Calculated properties

YIrSi (space group Pnma), neutral Ir_{Y} defect, supercell of 24 atoms; HSE06 hybrid DFT; density of states within about 0.4 eV of the Fermi level: 0.197 states/eV per atom
Rh2Ir5Pt (space group C222); DFT (PBEsol); density of states within about 0.4 eV of the Fermi level: 1.068 states/eV per atom; shear modulus (Hill average): 208.0 GPa; Young's modulus (Hill average): 521.8 GPa; highest zone-centre vibration of the computed cell: 227.2 cm⁻¹; energy of mixing from RhPt3 and RhIr3 in the I4/mmm structure: 13.29 meV/atom; Poisson's ratio (Hill average): 0.254
CaLa6Te8 (space group I4/mmm), neutral V_{La} defect, supercell of 30 atoms; r2SCAN meta-GGA (remark: doubtful); density of states within about 0.4 eV of the Fermi level: 0.329 states/eV per atom
Ti2ZnSn (space group P4/mmm), Al_{Sn} defect, 1-in-8 replacement; SOGGA11; density of states within about 0.4 eV of the Fermi level: 0.884 states/eV per atom
Y5C (space group R-3m), neutral V_{Y} defect (site 3 of 3), supercell of 24 atoms; BEEF-vdW; density of states within about 0.4 eV of the Fermi level: 1.329 states/eV per atom
MnCo3Ga2 (space group P-3m1), neutral Ga_{Mn} defect, supercell of 36 atoms; DFT (PBEsol); density of states within about 0.4 eV of the Fermi level: 0.630 states/eV per atom; spin polarisation near the Fermi level: 36.76 %; net spin moment of the cell: 22.4 μB; largest spin moment on one atom: 2.870 μB
Sr2Zn3Al4Si (space group P-4m2), neutral Si-on-Zn antisite (4-fold site), 30-atom cell; HSE06 hybrid DFT; density of states within about 0.4 eV of the Fermi level: 0.262 states/eV per atom
Nb2IrRh (space group P4/mmm), Hf_{Nb} defect, 1-in-16 replacement; r2SCAN meta-GGA; density of states within about 0.4 eV of the Fermi level: 0.771 states/eV per atom